amorphous Ga-Zn mixed oxide with a molar Ga-to-Zn ratio of 1:1, Zn atom (bonded to 5 O; 3.70 Å from the defect) at an O vacancy with one H 2.2 Å away (charge -1; as H on metal; the missing O was bonded to 1 Ga and 3 Zn; the metals nearest to the vacant site are Ga at 1.5 Å, Zn at 1.7 Å, Zn at 1.8 Å, Zn at 2.0 Å and Ga at 3.3 Å) | r²SCAN (remark: not checked against measurements; a learned potential made the glass; metals trap two of the electrons; without the cell's charged background, about 0.2 eV higher per unit of positive charge; with the core hole its sign may differ) | Zn 1s BE shift (initial state only) vs. mean Zn BE of the defect-free film 0.25 eV | ΔEB(Zn 1s, initial state) with respect to the same site in the defect-free cell 0.04 eV
C₂H₆ on Si(100)(2×1) with a single NH₂ and a single H on each dimer, the NH₂ groups aligned on one side of the row, coverage 0.85 per nm², intact | r2SCAN+rVV10 | net Bader charge of the adsorbate -0.01 e | vacuum energy level shift on adsorption -0.03 eV
amorphous In-Zn mixed oxide with a molar In-to-Zn ratio of 5:1, In atom (bonded to 6 O at 2.16 to 2.32 Å), defect-free, quenched sample 7 | r²SCAN (remark: such values missed their lab check, which had only other elements; a learned potential made the glass) | QCC C_Q for In-115 -134 MHz | ηQ 0.34
VN (vanadium nitride) (P6̄m2, No. 187), vacancy-assisted Pt migration, on N's site, paired with a vacancy of N | r²SCAN | Bader charge of Pt in the lowest-energy configuration -1.17 e | Pt magnetic moment in the lowest-energy configuration 0 Bohr magnetons | ΔV_rel (ground state) 17.3 Å3 | shortest Pt–V interatomic distance in the most stable configuration 2.20 Å
MgZn3Se4 (P-43m), Rh on Mg's site, an ordered alloy | r2SCAN with HSE06 band edges | lower end of the stable charge-state range -1 e
gas-phase ligand exchange SiCl(CH3)3 + SiCl(CH3)3 → SiCl2(CH3)2 + Si(CH3)4 | PBE0-D3(BJ) on a saddle from the learned potential OrbMol-v2 (remark: not checked against measurements; DFT didn't confirm this saddle) | electronic energy of the transition structure in step 2 of the 2-step singlet mechanism referenced to the isolated reactants 199.3 kJ/mol
alpha-quartz germania, O vacancy, net spin 1 μB at charge +1 and 0 μB at charge 0, in a metastable form at charge +1 | HSE (remark: one charge is never the lowest (negative U); such values missed their lab check) | Franck–Condon shift dFC in charge state +1, from the geometry of charge state 0 1.16 eV | Huang–Rhys factor in charge state +1, starting from the geometry of charge state 0 50 | effective phonon energy ħΩ in charge state +1, along the +1/0 configuration coordinate 19 meV | Franck–Condon shift dFC in charge state 0, from the geometry of charge state +1 1.84 eV | Huang–Rhys factor in charge state 0, starting from the geometry of charge state +1 52 | effective phonon energy ħΩ in charge state 0, along the +1/0 configuration coordinate 32 meV
F-covered monoclinic ZrO₂(1̄11), 18.0 F atoms/nm², ligand transfer F* + AlCl(CH3)2 → Cl* + AlF(CH3)2, which hands Cl to a top Zr atom (originally bonded to 5 F and 3 O; already with 2 Cl in place of as many F), 1.33 nm² cell | ωB97M-V//r2SCAN+rVV10 (remark: not checked against measurements; the ligand ends on another atom; the starting surface has a lower form; the surface is metastable, as it has a lower form) | energy of reaction between the separated reactants and the separated products 0.13 eV | energy change on desorption of the gaseous product 1.17 eV
N/Nb(110) (single adatom) | r2SCAN+rVV10 (remark: not checked against measurements) | adatom adsorption energy E_ads (gas-phase atom as zero, negative if bound) -7.718 eV
the aqueous conversion of [Hf(C6H4O2)(H2O)6]²⁺ (dodecahedral, singlet, ligand bound by 2 phenolic O) to [Hf(C6H5O2)(OH)(H2O)5]²⁺ (dodecahedral, singlet, ligand bound by 1 phenolic O and 1 phenolic OH, protonated at coordinated phenolic O), balanced by liquid water; ligand, in any protonation state: catecholate | LC-ωPBE-D3(BJ)/SMD//B3LYP-D4 with no outer waters (remark: not checked against measurements) | ΔG°(25 °C) 8.2 kJ/mol
CoSi (P213), free-standing 3.07 nm thick (100) film, 56 atomic layers, both faces Co/Si-terminated and cut 1.32 Å above the next Co/Si layer, 300 K, current along the less conductive in-plane <100> axis | PBEsol on rescaled r2SCAN geometries (remark: not checked against measurements; functionals differ widely on its moments) | ballistic conductance per width G/W at -0.2 eV relative to the Fermi level 9.98 G₀/nm | ballistic conductance per width G/W at -0.1 eV relative to the Fermi level 6.37 G₀/nm | ballistic conductance per width G/W at +0.1 eV relative to the Fermi level 6.69 G₀/nm | ballistic conductance per width G/W at +0.2 eV relative to the Fermi level 8.32 G₀/nm
Ni₂Si (dinickel silicide) (Pnma, No. 62), tungsten impurity atoms dissolved, rich limits set by the pure elements or spontaneous vacancies, ignoring other compounds | RPBE on r2SCAN geometries (remark: not checked against measurements; this route is in doubt) | Q_int (equilibrium, Ni-rich, from the most stable site) 4.44 eV | Q_int (equilibrium, Si-rich, from the most stable site) 5.06 eV
AlN (aluminum nitride), Ti on the Al site, charge 0, spin 1/2, about Cs symmetry, nucleus: Ti with 4 N at 1.96 to 2.06 Å, part of the defect and with the most spin | DD-PBE0 on HSE06 geometries (remark: transition-metal guests' couplings missed their lab check; the orbital term is left out, and may be large) | axial component of the ⁴⁷Ti hyperfine tensor, (A∥ − a_iso)/2 16.1 MHz
polar orthorhombic (Pca21) HfO2 with Sc on 6.25% of the cation sites and V on 6.25% of the cation sites, stress-free, one quasi-random Hf28Sc2V2O64 cell | GGA-PBEsol (remark: not checked against measurements; uncertain, as one strain is very soft) | Hill-averaged bulk modulus 173 GPa | Hill-averaged shear modulus 90 GPa
monoclinic hafnia, complex of Si on the Hf site and a Li interstitial, charge -1, atom: Li with 5 O at 1.95 to 2.23 Å, 1 Si at 2.21 Å and 4 Hf at 2.65 to 2.81 Å, part of the defect | PBEsol ΔSCF on r2SCAN geometries (remark: such values missed their lab check, which had only other elements) | Li 1s core-level binding energy shift relative to substitutional Li on the Hf site in charge state -3 -0.70 eV
InGaZnO₄ (space group R3m) with 4% Ta substitution on the Ga sublattice (4.9×10²⁰ cm⁻³), crystal with Ga and Zn in separate layers, periodic array of neutral dopants, at the undoped r2SCAN lattice, no spin-orbit coupling | r²SCAN (remark: not checked against measurements) | energy shift upon doping of the lowest component of the split valence band maximum -0.421 eV | lowest-sublevel spectral weight of the split valence band edge Ev 8 % | energy shift upon doping of the second-lowest component of the split valence band maximum -0.003 eV | spectral weight carried by the second-lowest component of the split valence band maximum 89 %
cubic yttria (Ia3̄, No. 206), Ge on the Y site, on the Y site with 6 O neighbours at a mean 2.28 Å, net spin 1 μB at charge 0 and 0 μB at charge -1 | r²SCAN (remark: one charge is never the lowest (negative U); the host also self-traps holes; such energies were too low in their lab check) | vertical emission energy for radiative hole capture at charge state -1 1.11 eV | vertical optical transition energy for hole ionization at q = 0 3.85 eV
W segregated to the Ir(111)/Ru(0001) coherent interface, substituting for Ir 3.3 Å from the interface plane, one solute atom per 0.77 nm², matched at 1:1 surface cells, rotated by 0°, Ru strained by 0.5% and 0.5% | r²SCAN (remark: not checked against measurements; an idealized interface, with no sites tried inside the Ru) | segregation energy from substitutional solution in bulk iridium (negative when the solute is bound) 0.18 eV
HfN (hafnium nitride) (Fm3̄m, No. 225), V_Hf–He complex, He next to 6 N | r²SCAN (remark: rough, from a coarse k-mesh) | Ω_rel -1.5 Å3
amorphous In₂O₃, In atom (bonded to 5 O; 2.89 Å from the defect) at interstitial H (charge +1; as a hydroxyl; nearest metals In at 2.6 Å, In at 2.7 Å, In at 2.7 Å, In at 2.9 Å and In at 2.9 Å) | LAK on r2SCAN geometries (remark: such values missed their lab check, which had only other elements; a learned potential made the glass) | QCC C_Q for In-115 104 MHz
WF₆ on hydroxylated α-Al₂O₃(11̄02) (4.1 terminal OH, 4.1 bridging OH per nm²), coverage 0.82 per nm², intact | r2SCAN+rVV10 (remark: not checked against measurements; a bond of the surface opens) | adsorption energy E_ads (negative = exothermic) -2.76 eV
diamond(111), with one F on each top C atom, etch step (*C)3CF + F(g) → (*C)2CF2 + *C• (F• breaking the C-C back bond), 0.88 nm² cell | r2SCAN+rVV10 | Bader charge of the reacting F atom at the transition state -0.45 e
OH-terminated α-cristobalite SiO₂(101) with 4.9 OH nm⁻² as single silanols, reaction O-H* + ScCp3 → O-Sc(C5H5)2* + CpH (first ligand exchange), 1.63 nm² cell | r2SCAN+rVV10 | length of the newly formed Sc–O bond in the product 2.03 Å
interstitial O in amorphous Ga-Zn-O with an Ga/Zn atomic ratio of 1/2, at a site where it rests at charge 0 as a peroxide ion, with O bonded to Zn at 1.97 Å, Zn at 2.04 Å, Zn at 2.20 Å, and O bonded to Zn at 2.01 Å, Ga at 2.20 Å, Zn at 2.50 Å | r²SCAN (remark: a learned potential made the glass; not checked against measurements, and a related check on crystals missed; one site in one model) | (0/2-) defect level above the top of the valence band 0.67 eV
Ge(110), with one H on each top Ge atom, after adsorbing 26.5 O per nm², 1.36 nm² cell | RPBE//r2SCAN+rVV10 (remark: a rebuilt layer, which a real surface needn't reach; r2SCAN+rVV10 missed its lab check on level shifts) | ΔE_vac vs. the unmodified surface (referenced to the potential deep in the slab) 1.40 eV
gas-phase oxidative addition of HBr to Mo(CO)₅ to form MoHBr(CO)₅ | transition-state theory with Eckart tunneling on r2SCAN-D4//ωB97X-D3(BJ) (remark: the same calculation in ωB97M-V missed its lab check on rates; part of the path wasn't followed, so the barrier may be higher; overstated, as the saddle lies below the reactants; may be far slower at low pressure) | log10(k∞/cm³ molecule⁻¹ s⁻¹) at 100 °C -9.6 | log10(k∞/cm³ molecule⁻¹ s⁻¹) at 200 °C -9.6 | log10(k∞/cm³ molecule⁻¹ s⁻¹) at 300 °C -9.8 | log10(k∞/cm³ molecule⁻¹ s⁻¹) at 400 °C -10.1
bare Ag(111) surface, ordered monolayer of the phosphonic acid C12H27O3P (R-PO(OH)2 → RPO3* + H2, R = dodecyl) | optB88-vdW on rev-vdW-DF2 geometries (remark: not checked against measurements; a small difference, which magnifies errors) | grafting energy per additional molecule between grafting densities of 3.47 and 3.97 nm⁻² (negative = favourable) 0.3 eV | grafting energy per additional molecule between grafting densities of 3.97 and 4.63 nm⁻² (negative = favourable) -0.6 eV
MgZnO2 (Pmc21), Ca on Mg's site, an ordered alloy | r2SCAN with HSE06 band edges + a polaron self-interaction correction (remark: may be too deep; the host's gap may be too narrow) | (+/0) defect level above the top of the valence band 0.30 eV | (+/0) defect level below the bottom of the conduction band 3.57 eV
Zr(CH3C(CH2)CH3)Cp2Cl adsorbed on Al-terminated D023-ZrAl3(110) | rev-vdW-DF2 | net Bader charge of the adsorbate -0.84 e | adsorption-induced work function shift Δφ for a surface area of 2.45 nm² per adsorbate -0.56 eV | top harmonic vibrational frequency of the adsorbed species 3183 cm⁻¹
outward diffusion of S at the Si/Ti-terminated TiSi(210) surface, axes b < c < a, 1.0 S atoms/nm², from its most stable site up to 2.15 Å deep to that on the surface | BEEF-vdW + harmonic transition-state theory on rescaled rev-vdW-DF2 geometries and vibrations (remark: not checked against measurements; metastable, as a structure with a displaced host atom lies over 1 eV lower; the saddle leads to a state with a displaced host atom) | log₁₀[k(200 °C)/s⁻¹] 10.9 | log₁₀[k(300 °C)/s⁻¹] 11.2 | log₁₀[k(400 °C)/s⁻¹] 11.5
gaseous Si(NMe2)2(OH), name: bis(dimethylamido)(hydroxo)silicon | binary-encounter-Bethe (BEB) theory on G0W0 levels//ωB97X-D3(BJ) (remark: not checked against measurements) | total electron impact ionisation cross-section at 8 eV 0.109 Å² | total electron impact ionisation cross-section at 10 eV 0.740 Å² | total electron impact ionisation cross-section at 12 eV 1.60 Å² | total electron impact ionisation cross-section at 15 eV 3.62 Å² | total electron impact ionisation cross-section at 20 eV 8.46 Å² | total electron impact ionisation cross-section at 30 eV 15.6 Å²
P42/nmc tetragonal ZrO₂:(Y,Cl), Y on 3.12% of cation sites, Cl on 1.56% of anion sites, stress-free, one quasi-random Zr31YO63Cl cell | r2SCAN+rVV10 (remark: not checked against measurements; the tetragonal cell is distorted, and is tetragonal only on average; the cell is held, and may deform if free) | average high-frequency dielectric constant ε∞ 5.05